At the DFT (r2SCAN) level, the (1 0 2) face of Cu$_2$MgGeTe$_4$ (I-42m) shows an adsorption energy E$_{ads}$ of H at the r2SCAN level of -0.39 eV.
At the r2SCAN+rVV10 level, KAgSn$_3$ (I4mm) shows a total magnetic moment per atom of 0.00 Bohr magnetons per atom.
At the hybrid DFT (HSE06) level, corundum-type Mg4Ta2O9 (P-3c1) shows a static k value of 12.1. Experiment gives it a static permittivity of 11.5 (ceramic, microwave frequency).
At the DFT (r2SCAN) level, the (1 1 0) face of SrCdAl$_3$ (I-4m2) shows a surface energy of 1.01 J m⁻².
At the hybrid DFT (HSE06) level, Cu2CdGeTe3S (Cm) shows a calculated smallest valence-to-conduction band separation at the same k-point of 0.83 eV and a calculated band gap in the presence of spin-orbit coupling of 0.63 eV.
At the DFT (r2SCAN) level, Ti24Al6BC18 (P-62m) (no spin) shows a ΔH$_f$ of -0.86 eV/atom.
At the DFT (r2SCAN) level, Ti$_3$MoRh (Cmcm) shows a mass density of 7.34 g/cm^3, a formation energy with respect to competing phases of 6 meV/atom, an atomisation energy per atom of 5.47 eV/atom and a DOS at E$_F$ of 0.72 per eV per atom.
At the DFT (r2SCAN) level, NiSn(BO$_3$)$_2$ (R-3) (remark: the magnetic order is undecided) shows a maximum atomic magnetic moment μ$_{max}$ of 1.70 μ_B, a saturation magnetic polarisation J$_s$ of 0.00 T and a ferromagnetic stabilization energy relative to the lowest competing magnetic order of 0.0 meV per magnetic atom.
According to DFT (r2SCAN), Sr$_2$NbO$_4$ (I4/mmm) has a total magnetic moment per atom of 0.00 Bohr magnetons per atom.
At the r2SCAN+rVV10 level, the (0 0 1) face of ordered Sn$_{0.75}$Ge$_{0.25}$O$_2$ (Immm) (remark: about 0.3 eV more on a face of like energy) shows an electron affinity (semilocal DFT) of 6.42 eV and a semilocal ionisation potential IP = E$_{vac}$ − E$_V$ of 7.88 eV.
At the DFT (r2SCAN) level, Ba$_2$ZnGe$_2$O$_7$ (P-42$_1$m) shows a bulk modulus B of 84 GPa.
According to DFT (r2SCAN), ScInGaAlO$_6$ (Pna2$_1$) (no spin) has a shear elastic modulus of 72.3 GPa and a Young's modulus E of 190 GPa.
At the the study of adsorption in BEEF-vdW (on RPBE's structures) level, the (01-12) face of Ga$_2$Ti$_5$N$_3$ (R-3m) shows a Bayesian error estimate σ for the adsorption energy of hydrogen (BEEF-vdW) of 0.07 eV.
At the DFT (r2SCAN) level, the (0 1 0) face of Ca$_2$MnGaO$_5$ (Ima2) shows an adsorption energy E$_{ads}$ of H at the r2SCAN level of -1.09 eV, an E$_{ads}$ of CH$_3$ (r2SCAN) of 0.26 eV and a ΔE(H*) − ΔE(CH$_3$*) computed with r2SCAN of -1.34 eV.
At the hybrid DFT (HSE06) level, double perovskite Sr2AlTaO6 (Fm-3m) shows a calculated energy band gap of 5.24 eV.
At the DFT (r2SCAN) level, Bi$_2$O$_2$(SO$_4$) (C2/c) shows a ΔH$_f$ of -1.48 eV/atom.
According to DFT (r2SCAN), Rb$_2$MnAs$_2$ (Ibam) has a calculated energy band gap of 0.00 eV.
According to DFT (r2SCAN), Zn$_3$TeSe$_2$ (Cc) has a ΔH$_f$ of -0.74 eV/atom.
According to DFT (r2SCAN), PdZn$_7$Ge$_8$As$_{12}$P$_4$ (P1) has a shear elastic modulus of 31 GPa and a Young's modulus E of 82 GPa.
According to DFT (r2SCAN), the (0 1 1) face of NbVCo (Amm2) has a surface energy of 2.67 J m⁻².
According to DFT (r2SCAN), Th$_2$Cu$_2$In (Cmmm) has a surface energy of the most stable facet and termination of 1.12 J m⁻² and a work function of the most stable termination of the lowest-energy surface of 2.91 eV.
According to DFT-PBEsol, Ta$_3$W$_2$ (I4/mmm) has a total magnetic moment per atom of 0.00 Bohr magnetons per atom.
At the hybrid DFT (HSE06) level, Ba$_5$Bi$_2$O$_2$ (C2/m) shows a calculated energy band gap of 1.44 eV.
According to DFT (r2SCAN), the (010) surface of CeHfO4 (C2/c) has a molecular adsorption energy of H$_2$O with the functional used of -0.99 eV.